Computed values

ordered Sn0.375Si0.625 in Amm2, #38, neutral vacant silicon site (site 1 of 4), 32-atom cell, Si-rich
functional: LDA
remark: doubtful: it includes the strain energy of another functional's geometry
formation energy: 1.73 eV

KInTe2 in I4/mcm, #140, neutral potassium on the indium site, 32-atom cell
functional: PBE+D4
remark: doubtful: the moment doesn't fit the electron count, so bands are partly filled on this k-mesh
net spin moment of the cell: 1.727 μB
largest spin moment on one atom: 0.136 μB

Sr2AlIn3S8 in Pm, #6
functional: WC
remark: doubtful
hole mass (harmonic mean over directions): 0.939 m_e

Sc2Al in P63/mmc, (10-10) surface, 4.2 Å film
functional: GGA-PBEsol
density of states within about 0.2 eV of the Fermi level: 1.419 states/eV per atom

ScInO3 in R3c, #161
functional: GGA-PBE
hole mass (harmonic mean over directions): 1.821 m_e
shear modulus (Hill average): 68.12 GPa
Young's modulus (Hill average): 179.2 GPa
elastic constant C11: 274.7 GPa
elastic constant C12: 138.2 GPa
elastic constant C13: 106.1 GPa

RuCo5 in C2/m, #12
functional: GGA-PBEsol
largest spin moment on one atom: 1.635 μB

GaAlO3 in R3c, #161, (11-20)-oriented surface, 4.9 Å film
functional: GGA-PBE
electron affinity: 4.83 eV

InGaAlAs3 in P3m1, #156, (11-20)-oriented surface, 10.3 Å film
functional: HSEsol
calculated smallest direct gap: 1.752 eV

AlAs in I-4m2, #119, neutral vacant aluminum site, under +1.5% of biaxial strain in the (001) plane, 32-atom cell
functional: LDA
remark: doubtful: the moment doesn't fit the electron count, so bands are partly filled on this k-mesh
calculated widest gap near the Fermi level: 1.110 eV
calculated gap between filled and empty levels: 0.000 eV
experimental value: undoped AlAs (F-43m): band gap 2.15 eV (300 K)

TaWO4 in Cmmm, #65, (100)-oriented surface, 10.5 Å film
functional: GGA-PBEsol
density of states within about 0.2 eV of the Fermi level: 0.432 states/eV per atom

Sb4SSe3Te2 in Cm, #8, sheet, 1 layer
functional: SevenNet-0+D3(BJ) (machine-learned potential)
formation energy: -0.19 eV per atom

ordered In0.8Al0.2P in R3m, #160, (11-20)-oriented surface, 6.1 Å film
functional: GGA-PBEsol
surface energy: 0.76 J/m²